Simulation summary

r2SCAN gives ordered K0.5Na0.5Cu2S2 (P2/m) a least plasma energy over polarisations of 0.62 eV, a share of sunlight that a flat surface absorbs of 65 % and a ratio of the second-greatest to the greatest of the three principal plasma energies of 0.65.
r2SCAN gives LuAu2Al (Fm-3m) a formation energy of -0.7 eV per atom.
r2SCAN+D4 predicts that NbVO5 (P21/m) has a density of 4.09 g/cm³.
RPBE gives YPd2In (Fm-3m) (compare: structure) a volume in RPBE of 20.28 Å³ per atom and a formation energy in RPBE of -0.801 eV per atom.
r2SCAN predicts that RbLiO (P4/nmm) has a hole mass in the heaviest direction of 6.54 mₑ, a holes' distance to the next band at their edge of 0.00 eV, an electrons' least distance to the next band, among the states near their edge of 2.57 eV and a holes' least distance to the next band, among the states near their edge of 0.00 eV.
a learned potential, harmonic, on a structure that the potential relaxed and DFT didn't predicts that Ti2TaGe (P4/mmm) has a lowest optical phonon at Γ (negative if imaginary) by a learned potential of 151 cm⁻¹, a highest phonon at Γ without the LO shift by a learned potential of 259 cm⁻¹, a lowest phonon among the waves that double the cell (negative if imaginary) by a learned potential of 85 cm⁻¹, a most imaginary phonon (negative, or 0 if there is none) by a learned potential of 0 cm⁻¹, a top of the phonon spectrum by a learned potential of 297 cm⁻¹ and a mean phonon frequency by a learned potential of 189 cm⁻¹.
r2SCAN predicts that LaAlNb2O8 (P-3m1) has a highest vibration at Γ, without the longitudinal shift of 946 cm⁻¹.
r2SCAN+rVV10 gives RbAcSiSe4 (P21/m) a density of 5.07 g/cm³, an energy above competing phases of -54 meV/atom and a cohesive energy of 4.43 eV/atom.